Calculated properties

amorphous Er0.8Ti0.2O0.97N0.42 on Ge
functional: r2SCAN
remark: a learned potential made the glass; this method failed its lab check
insulator density: 7.825 g/cm³
insulator's optical permittivity: 4.629

amorphous Tm2O3 on 3C-SiC
functional: r2SCAN
remark: a learned potential made the glass; this method failed its lab check
insulator density: 8.942 g/cm³
insulator's optical permittivity: 3.737

amorphous SiO2 deposited on WSe2 monolayer
functional: r2SCAN
remark: a learned potential made the glass; this method failed its lab check
insulator density: 2.308 g/cm³
insulator's optical permittivity: 2.179

amorphous Hf0.6Sc0.4O1.1N0.47 deposited on GaN
functional: r2SCAN
remark: a learned potential made the glass
insulator density: 7.562 g/cm³
insulator's optical permittivity: 5.111

amorphous Si0.6In0.4O1.8 deposited on 4H-SiC
functional: r2SCAN
remark: a learned potential made the glass
insulator density: 3.767 g/cm³
insulator's optical permittivity: 2.722

amorphous Zr0.9Al0.1O1.67N0.19 on Si
functional: r2SCAN
remark: a learned potential made the glass; this method failed its lab check
insulator density: 5.091 g/cm³
insulator's optical permittivity: 4.628

amorphous Al2Zr2O7 on monolayer WS2
functional: r2SCAN
remark: a learned potential made the glass; this method failed its lab check
insulator density: 4.207 g/cm³
insulator's optical permittivity: 3.596

amorphous Tb2O3 deposited on Si
functional: r2SCAN
remark: a learned potential made the glass; this method failed its lab check
insulator density: 7.695 g/cm³
insulator's optical permittivity: 3.812

amorphous Si0.6Mg0.4O1.16N0.29 deposited on MoS2 monolayer
functional: r2SCAN
remark: a learned potential made the glass; this method failed its lab check
insulator density: 2.571 g/cm³
insulator's optical permittivity: 2.610

amorphous Hf0.9Lu0.1O1.95 deposited on MoTe2 monolayer
functional: r2SCAN
remark: a learned potential made the glass; this method failed its lab check
insulator density: 9.032 g/cm³
insulator's optical permittivity: 4.056

amorphous Si0.6Ca0.4O1.16N0.29 deposited on SiGe
functional: r2SCAN
remark: a learned potential made the glass; this method failed its lab check
insulator density: 2.598 g/cm³
insulator's optical permittivity: 2.709

amorphous Ti0.1Zr0.9O2 deposited on Ge7Sn
functional: r2SCAN
remark: a learned potential made the glass; this method failed its lab check
insulator density: 5.157 g/cm³
insulator's optical permittivity: 4.598

amorphous Ge0.2Hf0.8O2 deposited on Si
functional: r2SCAN
remark: a learned potential made the glass; this method failed its lab check
insulator density: 7.899 g/cm³
insulator's optical permittivity: 3.864

amorphous Zr0.2Si0.8O2 deposited on 4H-SiC
functional: r2SCAN
remark: a learned potential made the glass
insulator density: 2.627 g/cm³
insulator's optical permittivity: 2.398

amorphous P2O5 deposited on Si
functional: r2SCAN
remark: a learned potential made the glass; this method failed its lab check
insulator density: 1.923 g/cm³
insulator's optical permittivity: 1.993

amorphous Si0.7Al0.3O1.59N0.18 deposited on GaN
functional: r2SCAN
remark: a learned potential made the glass
insulator density: 2.367 g/cm³
insulator's optical permittivity: 2.336

amorphous Zr0.6Ti0.4O2 on monolayer MoS2
functional: r2SCAN
remark: a learned potential made the glass; this method failed its lab check
insulator density: 4.575 g/cm³
insulator's optical permittivity: 4.676

amorphous Ba0.6Si0.4O1.2N0.13 deposited on GaSb
functional: r2SCAN
remark: a learned potential made the glass; this method failed its lab check
insulator density: 4.476 g/cm³
insulator's optical permittivity: 3.042

amorphous Hf0.6Si0.4O1.22N0.52 deposited on WSe2 monolayer
functional: r2SCAN
remark: a learned potential made the glass; this method failed its lab check
insulator density: 6.649 g/cm³
insulator's optical permittivity: 3.990

amorphous Y0.6Si0.4O1.7 on Ga2AsP
functional: r2SCAN
remark: a learned potential made the glass; this method failed its lab check
insulator density: 4.061 g/cm³
insulator's optical permittivity: 3.127

amorphous Al0.6Hf0.4O1.24N0.31 deposited on GaN
functional: r2SCAN
remark: a learned potential made the glass
insulator density: 5.978 g/cm³
insulator's optical permittivity: 3.709

amorphous Mg2Y2O5 deposited on InGaAs2
functional: r2SCAN
remark: a learned potential made the glass; this method failed its lab check
insulator density: 4.183 g/cm³
insulator's optical permittivity: 3.437

amorphous Hf0.7Al0.3O1.85 deposited on Si
functional: r2SCAN
remark: a learned potential made the glass; this method failed its lab check
insulator density: 7.587 g/cm³
insulator's optical permittivity: 3.760

amorphous LaYO3 deposited on 4H-SiC
functional: r2SCAN
remark: a learned potential made the glass
insulator density: 5.471 g/cm³
insulator's optical permittivity: 3.926